Simulation summary

DFT-PBEsol gives Mn diffusion along the Σ17 (410)[001] symmetric tilt grain boundary in fcc Cu (remark: the same calculation in r2SCAN missed its lab check) an excess energy of Mn on a substitutional site over the most favorable Mn configuration there of 0.00 eV, a relative energy of the substitutional Mn–vacancy pair on Cu sites, referenced to the most stable Mn state there of 0.43 eV and an energy difference between the Mn interstitial or interstitialcy and the most stable state of Mn there of 0.32 eV.